SnNp3Tl2S8 [No. 160] by HSE06 -> calculated E_g^dir 1.70 eV
Pd2Cs3Br7 [No. 139] by r2SCAN+rVV10 -> formation energy -1.27 eV/atom
MgSO4 [Pnma] by HSE06 -> calculated E_g^dir 7.89 eV, calculated E_g (with SOC) 7.84 eV
In2MgF4 [No. 139] by r2SCAN -> electron effective mass in the ab plane 0.34 mₑ, electron effective mass along c 0.66 mₑ
Co5Si2B [No. 140] by r2SCAN -> site-resolved magnetic moment (Si) -0.04 μ_B, site-resolved magnetic moment (B) -0.05 μ_B
SrLaMnTaO6 [Pc] by r2SCAN+U -> main component V_zz of the EFG tensor at Sr -4.86 ×10²¹ V/m², EFG asymmetry parameter η at the Sr site 0.38, Sr quadrupolar coupling magnitude 35.9 MHz, Sr NQR frequency ν_NQR (highest line) 5.91 MHz, main component V_zz of the EFG tensor at La -10.8 ×10²¹ V/m², EFG asymmetry parameter η at the La site 0.34
Nb6C3N [No. 146] by r2SCAN -> spectral reflectance R(λ) at 450 nm 51 %, spectral reflectance R(λ) at 550 nm 55 %, spectral reflectance R(λ) at 633 nm 56 %, spectral reflectance R(λ) at 650 nm 56 %
ZnPtNb [No. 194] by r2SCAN -> number of electrons in occupied 4d states per Nb atom 4.5, DOS-weighted average of E − E_F over occupied Nb 4d states -2.74 eV, number of electrons in occupied 5d states per Pt atom 9.1, DOS-weighted average of E − E_F over occupied Pt 5d states -4.06 eV, number of electrons in occupied 3d states per Zn atom 9.9, DOS-weighted average of E − E_F over occupied Zn 3d states -7.76 eV
Ba2CaAg [P4mm] by r2SCAN -> worst-axis resistivity scaling figure of merit ρ_0 × λ 107 ×10⁻¹⁶ Ω m²
BaSn5Te6 [C2/m] by r2SCAN+rVV10 -> energy separation ΔE to the next valence band 0.22 eV
NaBiPd2F8 [I422] by HSE06 -> calculated E_g^dir 3.27 eV, calculated E_g (with SOC) 2.95 eV, calculated direct gap E_g,dir with spin-orbit coupling included 3.01 eV
SrGa2S4 [Fddd] by HSE06 -> calculated E_g^dir 4.01 eV, calculated E_g (with SOC) 3.99 eV; vs observed: band gap = 4.4 eV (orthorhombic)
Mo3Cr5 [Cmmm] by r2SCAN -> orbital-resolved DOS at E_F for Mo 4d (eV⁻¹ per Mo atom) 0.23, orbital-resolved DOS at E_F for Cr 3d (eV⁻¹ per Cr atom) 0.23
NbV3Ru2 [Cmmm] by r2SCAN -> plasma frequency 4.54 eV, root mean square (RMS) electron velocity on the Fermi surface 4.43 ×10⁵ m/s, ρ_0λ product 12.3 ×10⁻¹⁶ Ω m², smallest intraband plasma frequency 4.03 eV, largest intraband plasma frequency 4.80 eV, product of bulk resistivity and mean free path (ρ_0λ) along the optimal axis 11.0 ×10⁻¹⁶ Ω m²
Np2InF8 [No. 12] by r2SCAN+U -> average QTAIM atomic volume of In 26.8 Å3, average QTAIM atomic volume of Np 16.6 Å3, average QTAIM atomic volume of F 14.4 Å3
low-cristobalite AlPO4 [C2221] by r2SCAN -> energy separation ΔE to the next valence band 0.21 eV
CrLaTeO6 [No. 163] by HSE06 -> calculated bandgap energy 4.50 eV
Sn2Zr2Hf [No. 127] by r2SCAN -> number of electrons in occupied 5p states per Sn atom 2.9, DOS-weighted average of E − E_F over occupied Sn 5p states -2.90 eV
Au2PdV [No. 11] by r2SCAN -> maximum sphere-projected spin moment 2.11 μ_B
Zn5Pt2Y [No. 71] by r2SCAN -> elastic shear modulus 28.7 GPa, tensile modulus 78.7 GPa, Poisson's ratio ν 0.37, ρ_calc 9.76 g/cm3, bulk modulus B 98.9 GPa, universal elastic anisotropy index 1.0
V6CrRh [Cmmm] by r2SCAN -> maximum sphere-projected spin moment 0.57 μ_B
ZnCu7Ca2 [No. 115] by r2SCAN -> worst-axis resistivity scaling figure of merit ρ_0 × λ 16.7 ×10⁻¹⁶ Ω m²
PdGeTeS2 [C2/m] by r2SCAN+rVV10 -> main component V_zz of the EFG tensor at Ge -3.92 ×10²¹ V/m², EFG asymmetry parameter η at the Ge site 0.04, Ge quadrupolar coupling magnitude 18.6 MHz, Ge NQR frequency ν_NQR (highest line) 3.10 MHz, main component V_zz of the EFG tensor at Te 30.8 ×10²¹ V/m², EFG asymmetry parameter η at the Te site 0.54
Ni4Ca2AsP3 [No. 115] by r2SCAN -> ε_2 at 0.5 eV excluding the intraband (Drude) term 57, ε_2 at 0.75 eV excluding the intraband (Drude) term 46, ε_2 at 1 eV excluding the intraband (Drude) term 32, ε_2 at 1.25 eV excluding the intraband (Drude) term 22, ε_2 at 1.5 eV excluding the intraband (Drude) term 15, ε_2 at 2 eV excluding the intraband (Drude) term 9.8
Mo2Ta [No. 164] by r2SCAN -> ε_1 at 633 nm -1.8, ε_2 at 633 nm 23
Bi2In2Sr2P [No. 12] by r2SCAN+rVV10 -> interband ε_2 averaged over 800–2500 nm 17
In7S10 [No. 155] by r2SCAN+rVV10 -> bandgap pressure coefficient α_P 5.1 meV/GPa, calculated band gap volume deformation potential -0.10 eV, calculated V(∂E_g^dir/∂V) -0.11 eV, bulk modulus B 20.5 GPa
BiGaBa2As [No. 11] by r2SCAN+rVV10 -> compression modulus 24 GPa
La2AgGa3 [P3m1] by r2SCAN (remark: metallic, and in good metals electrons carry most of the heat) -> Pugh's ductility index (B/G) 1.86, longitudinal acoustic velocity 4.06 km/s, speed of sound (transverse waves) 2.27 km/s, average speed of sound 2.53 km/s, Debye temperature θ_D 261 K, theoretical minimum κ_L 0.57 W m-1 K-1
NdAg2In [Fm-3m] by r2SCAN -> DOS(E_F) 0.32 per eV per atom
GaMg15 [No. 187] by r2SCAN -> main component V_zz of the EFG tensor at Ga 0.17 ×10²¹ V/m², EFG asymmetry parameter η at the Ga site 0.00, Ga quadrupolar coupling magnitude 0.718 MHz, Ga NQR frequency ν_NQR (highest line) 0.359 MHz
U2SbN2 [I4/mmm] by r2SCAN -> site-resolved magnetic moment (U) 1.37 μ_B, site-resolved magnetic moment (Sb) -0.23 μ_B, site-resolved magnetic moment (N) -0.13 μ_B